Calculated properties

r2SCAN+rVV10 gives monoclinic Bi5Se5S2 [No. 12] a volume of 28.1 Å³/atom.
ensemble Monte Carlo (on r2SCAN's valleys corrected by HSE06, with an input set by hand) gives orthorhombic ordered Mg0.5Cd0.5Se [No. 31] (bands: hse06, direction: fastest, kelvin: 300, field: 100, length: 50, alpha: 0.2) (remark: with an input chosen by hand) a mean velocity of electrons over their first 50 nm at 100 kV/cm of 2.85 10⁷ cm/s and an electron mobility along the field by Monte Carlo of 490 cm²/(V s).
r2SCAN meta-GGA predicts that orthorhombic Ta3Mo [No. 71] has a shear modulus of 72 GPa and a Young's modulus of 194 GPa.
r2SCAN, from the Fermi surface predicts that orthorhombic Sc5SbSe4 [No. 71] has a mean plasma frequency of 4.59 eV.
r2SCAN+U gives a (1 1 0)-oriented cubic Cs3MoF6 surface [No. 225] (remark: perhaps lowered by a distortion) a surface energy of 0.26 J/m2.
Boltzmann equation in r2SCAN+U, with Zn's mass set to 300 gives monoclinic Zn2Pd3O8 [No. 12] (temperature: 300, mass of: Zn, mass: 300.0) a share of the lattice thermal conductivity that is tunnelling between modes at 300 K by the Boltzmann equation in r2SCAN+U, with one element's mass changed of 3.60 %, a share of the heat-carrying phonons' scattering that is by four-phonon collisions at 300 K by the Boltzmann equation in r2SCAN+U, with one element's mass changed of 7.6 %, a free path beyond which half of the heat is carried at 300 K by the Boltzmann equation in r2SCAN+U, with one element's mass changed of 37.9 nm, a lattice thermal conductivity along a at 300 K by the Boltzmann equation in r2SCAN+U, with one element's mass changed of 4.17 W/(m K), a lattice thermal conductivity along b at 300 K by the Boltzmann equation in r2SCAN+U, with one element's mass changed of 7.29 W/(m K) and a lattice thermal conductivity along c at 300 K by the Boltzmann equation in r2SCAN+U, with one element's mass changed of 10.33 W/(m K).
strained cells' levels (r2SCAN, without spin-orbit coupling) predicts that HfW2O8 [P213] has an electrons' deformation potential of 0.9 eV.
r2SCAN with the coupling to phonons predicts that tetragonal La2ZnO2 [No. 139] has a Sommerfeld coefficient γ in r2SCAN, with any correction for spin-orbit coupling of 9.76 mJ/(mol K²).
Meep, on r2SCAN predicts that tetragonal Pd5GaP [No. 123] has a wire-grid extinction ratio at 193 nm of 22.1 dB and a wire-grid transmittance at 193 nm of 27 %.
r2SCAN meta-GGA predicts that tetragonal Cs3Mo2N5 [No. 80] has a net magnetic moment of 0.00 μB/atom.
r2SCAN meta-GGA predicts that NaCl-type ScSb has a density of 5.44 g/cm³, an energy above competing phases of -209 meV/atom, a cohesive energy of 4.41 eV/atom and a states at Fermi level of 0.14 per eV per atom. In the lab, it shows a cohesive energy of 774 kJ/mol (heats of formation).
Eliashberg theory (on r2SCAN's linear response, with PBEsol's spin-orbit correction) gives Pd7AuAs2 [I4/mmm] a Sommerfeld coefficient γ in r2SCAN, with any correction for spin-orbit coupling of 18.10 mJ/(mol K²), a superconducting temperature by anisotropic Eliashberg theory in r2SCAN, with any correction for spin-orbit coupling of 0.4 K, an electron-phonon coupling λ in r2SCAN, with any correction for spin-orbit coupling of 0.41, a superconducting temperature by isotropic Eliashberg theory in r2SCAN, with any correction for spin-orbit coupling of 0.2 K, a London penetration depth without defects in r2SCAN, with any correction for spin-orbit coupling of 52 nm and a coherence length without defects in r2SCAN, with any correction for spin-orbit coupling of 2399 nm.
HSE06 hybrid DFT predicts that trigonal BaSiTeO6 [No. 149] has a volume of 13.9 Å³/atom.
r2SCAN meta-GGA gives a (3 1 1)-oriented cubic ordered GaSb0.125P0.875 surface [No. 216] a surface energy of 0.95 J/m2.
r2SCAN meta-GGA gives murchisite (Cr5S6) a net magnetic moment of 0.31 μB/atom. In the lab, it shows a saturation moment per atom of 0.05 μB (ordered NiAs type, maximum value, in ferrimagnetic state above 158 K).
r2SCAN+D4 gives rhombohedral Sb8S3 [No. 166] a volume of 28.1 Å³/atom.
r2SCAN meta-GGA predicts that a (0 1 1)-oriented orthorhombic Ge2SiS6 surface [No. 72] has an ionization energy of 6.59 eV.
Meep, on r2SCAN+U with the gap of HSE06 gives tetragonal Sr2NiMoO6 a wire-grid extinction ratio at 248 nm of 59.0 dB and a wire-grid transmittance at 248 nm of 41 %.
HSE06 hybrid DFT predicts that La3AlO6 [Cmc21] has a computed least direct gap of 5.85 eV.
r2SCAN+U predicts that triclinic CuV(PO4)2 [No. 2] has a net magnetic moment of 0.00 μB/atom.
r2SCAN meta-GGA predicts that hexagonal LuNi5 [No. 191] has a formation energy of -0.30 eV/atom.
r2SCAN meta-GGA gives Rh3CuAl2 [P4/mmm] a density of 9.06 g/cm³, an energy above competing phases of 29 meV/atom, a cohesive energy of 5.35 eV/atom and a states at Fermi level of 0.43 per eV per atom.
r2SCAN+rVV10 predicts that MgHg4Te5 [I-4m2] has a shear modulus of 13 GPa and a Young's modulus of 36 GPa.
strained cells' levels (r2SCAN, without spin-orbit coupling) gives monoclinic Cu2SiS3 an electrons' deformation potential of 7.2 eV.
the bands' velocities (r2SCAN, with PBEsol's spin-orbit correction) predicts that hexagonal Zr6NiSb2 [No. 189] has a plasma energy in r2SCAN of 3.08 eV.
PBEsol, with HSE06's band energies predicts that orthorhombic Ag2GeS3 [No. 36] has a hole mobility from full matrix elements, along the best axis of 35 cm²/(V s), a size of the Seebeck coefficient with 10¹⁸ holes per cm³, by that model of 530 μV/K, a holes' density-of-states mass on HSE06's bands of 1.76 mₑ, a weighted electron mobility, the mobility times the density-of-states mass to the power 3/2 of 40 cm²/(V s), a weighted hole mobility, the mobility times the density-of-states mass to the power 3/2 of 57 cm²/(V s) and an ambipolar mobility of 45 cm²/(V s).
HSE06 hybrid DFT gives tetragonal Ag2InBS4 [No. 82] a computed band gap of 2.20 eV.
r2SCAN meta-GGA predicts that monoclinic Sc2TiN3 [No. 12] has a shear modulus of 185 GPa and a Young's modulus of 442 GPa.
r2SCAN meta-GGA predicts that YRuCu [Imma] has a formation energy of -0.28 eV/atom.
HSE06 hybrid DFT gives orthorhombic BaCdO2 [No. 62] a computed band gap of 2.29 eV.
r2SCAN meta-GGA predicts that the (10-10) surface of C14 ScFe2 [P63/mmc] has a work function of 3.50 eV.
r2SCAN meta-GGA predicts that a (1 0 1)-oriented monoclinic Sc5Se5S surface [No. 12] has a work function of 3.40 eV.